Simulation summary

Li10MnFe6(AsO4)(PO4)7 [P1], element: Li by r²SCAN+U => mean binding energy of the Li 3.93 eV, mean voltage for removing all the Li 3.93 V, swelling with the Li, against the emptied crystal 9.6 %, energy above rivals with all the Li removed 84 meV per atom, specific energy as a cathode for Li 833 Wh/kg